Simulation summary

the Co2 Hf3 Zr1 (110) surface [Pmc2<sub>1</sub>] (film thickness 3.8 Å) was studied in PBEsol, where its N(E) within ~0.2 eV of E<sub>F</sub> equals 1.363 states/eV per atom. the In1 Sc2 Zr1 (100) surface [I-4m2] (film thickness 8.7 Å) was studied in PBEsol, where its N(E) within ~0.2 eV of E<sub>F</sub> equals 1.469 states/eV per atom. Within r2SCAN, the Ag1 Bi1 S1 Te1 (100) surface [P4/nmm] (film thickness 11.7 Å) is found to have a N(E) within ~0.2 eV of E<sub>F</sub> of 0.065 states/eV per atom. Within r²SCAN+SOC, the Pt3 W1 (100) surface [Pmmn] (film thickness 6.8 Å) is found to have a N(E) within ~0.2 eV of E<sub>F</sub> of 0.708 states/eV per atom. Within HSE06, the La6 P1 Sb5 (010) surface [C2/m] (film thickness 13.5 Å) is found to have a N(E) within ~0.2 eV of E<sub>F</sub> of 0.149 states/eV per atom. Within HSE06, the As1 Pt1 (10-10) surface [P6<sub>3</sub>/mmc] (film thickness 6.7 Å) is found to have a N(E) within ~0.2 eV of E<sub>F</sub> of 0.538 states/eV per atom. the Co6 Fe1 Ga3 (010) surface [P2<sub>1</sub>/m] (film thickness 4.0 Å) was studied in HSE06, where its N(E) within ~0.2 eV of E<sub>F</sub> equals 0.214 states/eV per atom, its spin polarisation of the electronic states near the Fermi level equals 32.60 % and its highest spin moment of any atom equals 3.360 μB. Within HSE06, the Al1 Co1 Hf1 (10-10) surface [P-62m] (film thickness 17.7 Å) is found to have a N(E) within ~0.2 eV of E<sub>F</sub> of 0.573 states/eV per atom. Within r²SCAN+SOC, the Ba3 N3 Ru1 (0001) surface [P6<sub>3</sub>/m] (film thickness 8.2 Å) is found to have a N(E) within ~0.2 eV of E<sub>F</sub> of 1.107 states/eV per atom. the P1 Rh1 Ti1 (10-10) surface [P-62m] (film thickness 21.5 Å) was studied in MS-PBEl, where its N(E) within ~0.2 eV of E<sub>F</sub> equals 0.711 states/eV per atom. Within HSE06, the Cr3 V1 (001) surface [Cmcm] (film thickness 4.0 Å) is found to have a N(E) within ~0.2 eV of E<sub>F</sub> of 0.750 states/eV per atom. Cu2 Hf3 Rh1 [P4/mmm] was studied in PBEsol, where its N(E) within ~0.2 eV of E<sub>F</sub> equals 1.056 states/eV per atom, its polycrystalline shear modulus in the Voigt-Reuss-Hill approximation equals 37.48 GPa, its Hill-averaged Young's modulus equals 104.1 GPa, its single-crystal elastic constant C11 equals 185.4 GPa, its single-crystal elastic constant C12 equals 157.6 GPa and its single-crystal elastic constant C13 equals 133.1 GPa. the Cu1 Sn2 (311) surface [Fm-3m] (film thickness 9.6 Å) was studied in LDA, where its N(E) within ~0.2 eV of E<sub>F</sub> equals 0.443 states/eV per atom. the Mo6 Ta1 Ti2 (010) surface [C2/m] (film thickness 13.2 Å) was studied in HSE06, where its N(E) within ~0.2 eV of E<sub>F</sub> equals 0.687 states/eV per atom. Within HSE06, the Co1 Ge1 Ni1 Zn1 (110) surface [F-43m] (film thickness 8.1 Å) is found to have a N(E) within ~0.2 eV of E<sub>F</sub> of 0.270 states/eV per atom, a spin polarisation of the electronic states near the Fermi level of 11.55 % and a highest spin moment of any atom of 1.862 μB. Au2 Ca1 Cu1 In3 Y2 [Amm2] was studied in HSE06, where its N(E) within ~0.2 eV of E<sub>F</sub> equals 0.322 states/eV per atom. A (010) film of YPd6Zn5 (about 12 Å thick ({110} on the underlying tetragonal axes)) was studied in r2SCAN, where its N(E) within ~0.2 eV of E<sub>F</sub> equals 0.396 states/eV per atom. the Au1 Nb4 (100) surface [C2/m] (film thickness 6.7 Å) was studied in LDA, where its N(E) within ~0.2 eV of E<sub>F</sub> equals 1.533 states/eV per atom. Within PBEsol, the La1 Mg2 Zn2 (100) surface [I4/mmm] (film thickness 8.6 Å) is found to have a N(E) within ~0.2 eV of E<sub>F</sub> of 0.830 states/eV per atom. A slab cut parallel to the (11-20) plane of Ag1 Ba1 Pd1 Zn1 (thickness of about 9 Å, with substitution of the outermost Ag by Au) was studied in PBEsol, where its N(E) within ~0.2 eV of E<sub>F</sub> equals 0.375 states/eV per atom. Within r2SCAN, the Pt3 Sn4 (001) surface [C2/m] (film thickness 10.8 Å) is found to have a N(E) within ~0.2 eV of E<sub>F</sub> of 0.472 states/eV per atom. Within HSE06, a (0001) film of Ti3Mo2 (about 9 Å thick ({111} on the underlying cubic axes), with Nb for the outermost Ti) is found to have a N(E) within ~0.2 eV of E<sub>F</sub> of 0.964 states/eV per atom. Within r²SCAN+SOC, the Ba2 Ge1 Pd1 (11-20) surface [R3m] (film thickness 6.7 Å) is found to have a N(E) within ~0.2 eV of E<sub>F</sub> of 1.030 states/eV per atom. Within HSE06, the (11-20) surface of ZrNb2MoN4 [P3m1] (6.0 Å film) is found to have a N(E) within ~0.2 eV of E<sub>F</sub> of 0.299 states/eV per atom.